Simulation summary

According to r2SCAN, yttrium palladium zinc silicide (Y₂Pd₄ZnSi₃) in #115 has an Y 4d orbital occupancy per atom of 2.1, a centre of gravity of the occupied Y 4d states with respect to the Fermi energy of -2.47 eV, a Pd 4d orbital occupancy per atom of 9.3, a centre of gravity of the occupied Pd 4d states with respect to the Fermi energy of -3.98 eV, a Zn 3d orbital occupancy per atom of 10 and a centre of gravity of the occupied Zn 3d states with respect to the Fermi energy of -7.48 eV.
At the r2SCAN level, LaInPO in R-3m shows an In 5p orbital occupancy per atom of 1.7, a DOS-weighted average of E − E_VBM over occupied In 5p states of -3.38 eV, a P 3p orbital occupancy per atom of 3.9, a DOS-weighted average of E − E_VBM over occupied P 3p states of -2.20 eV, an O 2p orbital occupancy per atom of 4.7 and a DOS-weighted average of E − E_VBM over occupied O 2p states of -3.62 eV.
At the r2SCAN+rVV10 level, NaBC₆H₃F₅ in #4 shows a B 2p orbital occupancy per atom of 2.7, a DOS-weighted average of E − E_VBM over occupied B 2p states of -2.42 eV, a C 2p orbital occupancy per atom of 2.4, a DOS-weighted average of E − E_VBM over occupied C 2p states of -5.40 eV, a H 1s orbital occupancy per atom of 1.0 and a DOS-weighted average of E − E_VBM over occupied H 1s states of -3.42 eV.
At the r2SCAN+rVV10 level, BrIRh₂Te₂ in #8 shows an I 5p orbital occupancy per atom of 5.1, a DOS-weighted average of E − E_VBM over occupied I 5p states of -3.42 eV, a Br 4p orbital occupancy per atom of 5.4 and a DOS-weighted average of E − E_VBM over occupied Br 4p states of -3.71 eV.
According to r2SCAN, IrHgIn3 in Pm-3m has an In 5p orbital occupancy per atom of 1.8 and a centre of gravity of the occupied In 5p states with respect to the Fermi energy of -3.27 eV.
According to r2SCAN+U+rVV10, C₁₄H₂₀MnN₂O₁₄ in #2 has a C 2p orbital occupancy per atom of 2.6, a DOS-weighted average of E − E_VBM over occupied C 2p states of -5.46 eV, an O 2p orbital occupancy per atom of 4.8 and a DOS-weighted average of E − E_VBM over occupied O 2p states of -4.51 eV.
According to r2SCAN, the La-Cu-Ga compound La₃Cu₂Ga in #65 has a Ga 4s orbital occupancy per atom of 1.2, a centre of gravity of the occupied Ga 4s states with respect to the Fermi energy of -6.03 eV, a Ga 4p orbital occupancy per atom of 2.0 and a centre of gravity of the occupied Ga 4p states with respect to the Fermi energy of -1.53 eV.
According to r2SCAN, Nb5Ag in Cmmm has a Nb 4d orbital occupancy per atom of 4.3, a centre of gravity of the occupied Nb 4d states with respect to the Fermi energy of -1.78 eV, an Ag 4d orbital occupancy per atom of 9.6 and a centre of gravity of the occupied Ag 4d states with respect to the Fermi energy of -5.49 eV.
According to r2SCAN, the Ba-Pt-In compound Ba₈PtIn₂ in #12 has a Ba 5p orbital occupancy per atom of 6.0, a centre of gravity of the occupied Ba 5p states with respect to the Fermi energy of -14.47 eV, a Pt 5d orbital occupancy per atom of 9.5, a centre of gravity of the occupied Pt 5d states with respect to the Fermi energy of -2.75 eV, an In 5s orbital occupancy per atom of 1.7 and a centre of gravity of the occupied In 5s states with respect to the Fermi energy of -4.89 eV.
According to r2SCAN+rVV10, B₂F₆Hg in #15 has a Hg 5d orbital occupancy per atom of 10, a DOS-weighted average of E − E_VBM over occupied Hg 5d states of -4.54 eV, a B 2p orbital occupancy per atom of 0.8, a DOS-weighted average of E − E_VBM over occupied B 2p states of -8.63 eV, a F 2p orbital occupancy per atom of 5.5 and a DOS-weighted average of E − E_VBM over occupied F 2p states of -7.17 eV.
According to r2SCAN, the La-In compound La₄In in #87 has a La 5d orbital occupancy per atom of 2.3, a centre of gravity of the occupied La 5d states with respect to the Fermi energy of -1.04 eV, a La 4f orbital occupancy per atom of 0.1, a centre of gravity of the occupied La 4f states with respect to the Fermi energy of -0.70 eV, an In 5s orbital occupancy per atom of 1.2 and a centre of gravity of the occupied In 5s states with respect to the Fermi energy of -5.29 eV.
According to r2SCAN+rVV10, thallium indium selenide (TlIn₅Se₈) in #12 has a Se 4p orbital occupancy per atom of 4.5 and a DOS-weighted average of E − E_VBM over occupied Se 4p states of -2.12 eV.
According to r2SCAN, calcium magnesium copper silicide (CaMgCu₂Si₂) in #164 has a Cu 3d orbital occupancy per atom of 9.7, a centre of gravity of the occupied Cu 3d states with respect to the Fermi energy of -3.71 eV, a Si 3p orbital occupancy per atom of 3.8 and a centre of gravity of the occupied Si 3p states with respect to the Fermi energy of -2.89 eV.
At the r2SCAN level, Sr2Rh4BiAs3 in P-4m2 shows a Rh 4d orbital occupancy per atom of 8.5, a centre of gravity of the occupied Rh 4d states with respect to the Fermi energy of -2.58 eV, a Bi 6s orbital occupancy per atom of 1.7, a centre of gravity of the occupied Bi 6s states with respect to the Fermi energy of -11.59 eV, a Bi 6p orbital occupancy per atom of 3.2 and a centre of gravity of the occupied Bi 6p states with respect to the Fermi energy of -3.84 eV.
According to r2SCAN, NbWMo4 in C2/m has a Nb 4d orbital occupancy per atom of 4.1, a centre of gravity of the occupied Nb 4d states with respect to the Fermi energy of -2.57 eV, a W 5d orbital occupancy per atom of 4.8, a centre of gravity of the occupied W 5d states with respect to the Fermi energy of -2.89 eV, a Mo 4d orbital occupancy per atom of 5.2 and a centre of gravity of the occupied Mo 4d states with respect to the Fermi energy of -2.74 eV.
According to r2SCAN, iron germanide (Fe₂Ge) in #164 has a Fe 3d orbital occupancy per atom of 6.8, a centre of gravity of the occupied Fe 3d states with respect to the Fermi energy of -2.66 eV, a Ge 4s orbital occupancy per atom of 1.5, a centre of gravity of the occupied Ge 4s states with respect to the Fermi energy of -10.01 eV, a Ge 4p orbital occupancy per atom of 3.2 and a centre of gravity of the occupied Ge 4p states with respect to the Fermi energy of -4.60 eV.